Simulation summary

- SnZnSSe, sheet: DFT-PBE E_f -0.4 eV/atom
- InAlB2N4 (R3m): PET-OMAD-S (machine-learned potential) E_f -0.5 eV/atom
- Mg2ZnO3 (P3m1), P3m1 order with 17% unlike pairs: DFT-PBE (remark: doubtful: it includes the strain energy of another functional's geometry) E_f -2.1 eV/atom
- PbGeSiO6 (P2): DFT-PBEsol (remark: doubtful: it includes the strain energy of another functional's geometry) E_f -1.4 eV/atom
- Zr2S2SeTe (P3m1): PBE+D3(BJ) E_f -1.4 eV/atom
- MgHgBi (F-43m): DFT-PBEsol E_f 0.0 eV/atom
- YPt2 (Fd-3m): DFT-PBE E_f -1.1 eV/atom
- PbSi3C2Ge2 (P3m1): DFT-PBE (remark: doubtful: it includes the strain energy of another functional's geometry) E_f 0.2 eV/atom
- NbSn3Se8 (P-6m2): PBE+D3(BJ) E_f -0.3 eV/atom
- ReWO6 (P4/mmm), started as Pmm2: DFT-PBEsol E_f -1.9 eV/atom
- In2TeN (R-3m): DFT-PBE E_f 0.3 eV/atom
- Zn2Na2CS (P4mm): DFT-PBE (remark: doubtful: it includes the strain energy of another functional's geometry) E_f -0.1 eV/atom
- delta′-NbN (P63/mmc), started as P63/mmc: DFT-PBE E_f -1.1 eV/atom; vs experimental value: NbN (hexagonal): formation enthalpy -56.8 kcal/mol
- VKF4 (Pmmn): PBE+U E_f -3.2 eV/atom
- Al2GaInSb4 (P3m1), P3m1 order with 10% unlike pairs: PBEsol+D3(BJ) (remark: doubtful: it includes the strain energy of another functional's geometry) E_f 0.0 eV/atom
- In2O3 (Pnma): r²SCAN+D3(BJ) (remark: doubtful: it includes the strain energy of another functional's geometry) E_f -1.7 eV/atom; vs experimental value: In2O3 (cubic, Ia-3): formation enthalpy -925.79 kJ/mol (298.15 K)
- PtHfSe4 (C2/m): DFT (LDA) (remark: doubtful: it includes the strain energy of another functional's geometry) E_f -0.7 eV/atom
- Ni3Ag2Cu7 (P-4m2): AM05 (remark: doubtful: it includes the strain energy of another functional's geometry) E_f 0.1 eV/atom
- Cr3Si-type AuV3: DFT-PBE (remark: doubtful: it includes the strain energy of another functional's geometry) E_f 0.0 eV/atom
- BaNa4S2Cl2 (P4/mmm): DFT-PBE E_f -1.5 eV/atom
- Mo2O5 (Cmmm): DFT (LDA) E_f -2.4 eV/atom
- KLiBi2O6 (R32): DFT-PBEsol E_f -1.1 eV/atom
- Ge5C3 (P-43m): BLYP E_f 0.6 eV/atom
- GaIn2P2As (P3m1): PET-OMat-S (machine-learned potential) E_f -0.3 eV/atom